Simulation summary

According to TM, HfZr₂SnO₈ (space group #111) has a calculated E_gap of 3.9 eV.
At the r²SCAN level, the Ti₅In₂Bi (100) surface (space group #139) (d_slab = 8.4 Å) shows a calculated E_gap of 0.0 eV.
At the HSE level, the (100) surface of RbLi2F3 (space group Immm) (3.8 Å film) shows a calculated E_gap of 7.5 eV.
At the GGA-PBEsol level, Ag₆Cu (space group #166) shows a calculated E_gap of 0.0 eV.
At the r²SCAN+SOC level, MgZr₂ (space group #12) shows a calculated E_gap of 0.0 eV.
At the HSE level, the (100) surface of Mg2Cd3S5 (space group Imm2) (8.1 Å film) shows a calculated E_gap of 3.3 eV.
At the r²SCAN level, Pd₃CuO (space group #221) shows a calculated E_gap of 0.0 eV.
At the HSE level, the TaMo₇ (10-10) surface (space group #166) (d_slab = 5.1 Å) shows a calculated E_gap of 0.0 eV.
According to HSE, a (100)-oriented film of Mg₃Si₂ (thickness ≈ 8 Å, In substituted for the outermost Mg) has a calculated E_gap of 0.0 eV.
At the PBEsol+DMFT level, a (110) film of PdNi4 (about 8 Å thick ({210} on the underlying cubic axes)) shows a calculated E_gap of 0.0 eV.
According to HSE, the Sc₆As₂S (110) surface (space group #12) (d_slab = 3.5 Å) has a calculated E_gap of 0.0 eV.
At the HISS level, the (101) surface of V8Cr (space group I4/mmm) (8.4 Å film) shows a calculated E_gap of 0.0 eV.